Simulation summary

DFT (r2SCAN) gives Sr2IrZn in R3m a density of states within about 0.2 eV of the Fermi energy of 0.708 states/eV per atom, a direction-averaged Drude plasma frequency of 3.804 eV, a Drude ħω_p (ab-plane component) of 3.799 eV, a Drude ħω_p (c-axis component) of 3.816 eV, a product of resistivity and electron mean free path, averaged over directions of 16.51 10⁻¹⁶ Ω m² and a basal-plane ρλ of 17.17 10⁻¹⁶ Ω m².
PET-OMat-S (machine-learned potential) gives intermetallic Zr3Bi2 in R-3m, #166 a C44 of 38.71 GPa, a Poisson's ratio (Hill) of 0.323, a polycrystalline longitudinal sound velocity of 3.626 km s⁻¹, a transverse elastic wave velocity in the polycrystal of 1.855 km s⁻¹ and a Debye temperature from elastic constants of 208.1 K.
DFT (LDA) predicts that 3C-carborundum in F-43m, #216 (+1.5% shear strain between [110] and [001]) has a ΔE vs. the undeformed cell of 1.813 meV per atom and a shear component of the stress tensor of 3.774 GPa.
LDA (VWN) gives Sc2CH2 in P-3m1, #164 (+1% biaxial strain in the (0001) plane) a calculated bandgap of 0.00 eV.
DFT-PBEsol gives PbCdSTe in R3m (remark: doubtful) a static dielectric constant ε0 of 14.7.
DFT (r2SCAN) predicts that intermetallic Zr2Pd4HgAu in Cmmm, #65 has an average nearest-neighbor distance around Hg (CN = 12) of 2.893 Å.
TASK gives Cl2 Pb2 Te1 in P-3m1, #164 an effective mass of electrons of 0.32 m_0.
AM05 gives Cd1 Li2 Se2 Sn1 Te2 in Fmm2, #42 (remark: doubtful: it includes the strain energy of another functional's geometry) an energy relative to the composition-weighted average of Li2CdSnTe4 and Li2CdSnSe4 in their I-42m forms of 10.74 meV per atom.
hybrid DFT (HSE06) predicts that the copper nickel oxide Cu2NiO2 in P-3m1, #164 has a lowest zone-center optical phonon frequency (negative if imaginary) of -198.9 1/cm.
r2SCAN+D3(BJ) predicts that intermetallic Sc4LiMg in P-1, #2 has a volume of 22.8 Å^3/atom.
HSEsol predicts that the strontium gold silicide SrAuSi in P-6m2, #187 has a density of states within about 0.2 eV of the Fermi energy of 0.443 states/eV per atom, an average band velocity magnitude at EF of 6.643 10⁵ m/s, a shear modulus (VRH average) of 32.02 GPa, an aggregate Young's modulus Y (VRH) of 83.25 GPa, a C11 of 138.1 GPa and a C12 of 65.42 GPa.
r2SCAN+rVV10 gives intermetallic Cu8Ga in I4/mmm, #139 a calculated bandgap of 0.00 eV.
GFN1-xTB (tight binding) predicts that Al4 As1 P2 Sb1 in Pmm2, #25 has a Debye temperature from elastic constants of 342.2 K.
hybrid DFT (HSE06) predicts that AgCu6In in P-6m2 has a bulk modulus B of 110 GPa.
DFT (r2SCAN) predicts that CuSnP2 in I-42d has a calculated bandgap of 0.00 eV.
MACE-MPA-0 (machine-learned potential) gives intermetallic Au2InSn in Pm, #6 an E_f of -0.19 eV per atom.
AK13 gives Li2 Mg1 O2 Se2 Sr2 in I4/mmm, #139 a hole effective mass mh* harmonically averaged over directions of 1.939 m_0.
hybrid DFT (HSE06) gives C1 Ge1 Si6 in R3m, #160 a volume of 18.0 Å^3/atom.
optB88-vdW predicts that As2 B3 In1 P2 in Amm2, #38 has an E_f of 0.18 eV per atom.
DFT-PBEsol predicts that intermetallic TaRu2RhAl2 in P4mm, #99 has a basal-plane ρλ of 12.43 10⁻¹⁶ Ω m², a Poisson's ratio (Hill) of 0.327, a polycrystalline longitudinal sound velocity of 5.600 km s⁻¹, a transverse elastic wave velocity in the polycrystal of 2.839 km s⁻¹ and a Debye temperature from elastic constants of 392.4 K.
DFT (r2SCAN) gives Fe2Al in I4/mmm (remark: doubtful: it relaxed to a cell whose proportions differ from the given one's by over 8%) a magnetization M of 1.64 μB/atom.
DFT-PBEsol gives intermetallic RhNiZn2 in P4/mmm, #123 a C13 of 163.9 GPa, a C33 of 236.6 GPa, a C44 of 125.6 GPa, a direction-averaged Drude plasma frequency of 5.198 eV, a Drude ħω_p (ab-plane component) of 5.246 eV and a Drude ħω_p (c-axis component) of 5.100 eV.
DFT (r2SCAN) predicts that intermetallic Sc3Pd2Mg in P4/mmm, #123 (on the lattice of Sc3Pd2Zn) (remark: doubtful: the average over energy may be far from the value at the Fermi level itself, and can even change the other way) has a density of states within about 0.2 eV of the Fermi energy of 0.589 states/eV per atom.
PET-OMAD-S+D3(BJ) (machine-learned potential) gives BiSbTe3 in Cm an E_f of -0.14 eV per atom.
r2SCAN0 gives Sc2InN3 in P-3m1 a calculated bandgap of 3.11 eV.
SCAN predicts that the lanthanum bismuth gallium oxide LaBiGa2O6 in Imm2, #44 has a hole effective mass mh* harmonically averaged over directions of 2.534 m_0.
LDA (VWN) predicts that BaZn2GeSi in I4mm has a density of states within about 0.2 eV of the Fermi energy of 0.204 states/eV per atom.
rVV10 predicts that F1 H1 S1 in P2_12_12_1, #19 (remark: doubtful: it relaxed to a cell whose proportions differ from the given one's by over 8%) has a calculated minimum direct energy gap of 2.223 eV.
SCAN gives Ag4 Ge1 S6 Si1 in Cm, #8 (remark: doubtful: it includes the strain energy of another functional's geometry) an E_f of -0.34 eV per atom.
DFT (LDA) predicts that intermetallic SrAgPt2Sn in I-4m2, #119 has an E_f of -0.53 eV per atom.
RPA@r2SCAN predicts that L12 Pt3In in Pm-3m, #221 has an E_f of -0.45 eV per atom.
mBEEF gives Sc3HfGa2C2 in P3m1 a volume of 17.0 Å^3/atom.